Simulation summary

HfI4 adsorbed on α-cristobalite SiO2(101) with 2.4 OSiMe3 and 2.4 OH per nm², coverage 0.61 per nm², intact
functional: r²SCAN+rVV10
remark: distant slab atoms move, so it may depend on the cell's size; one of several forms of this termination
deformation energy of the surface: 0.04 eV
deformation energy of the adsorbate: 0.01 eV
interaction energy of the deformed adsorbate and surface: -0.60 eV
nonlocal dispersion term of the adsorption energy: -0.50 eV
zero-point energy change on adsorption: 0.01 eV
highest harmonic wavenumber of the adsorbate: 219 cm-1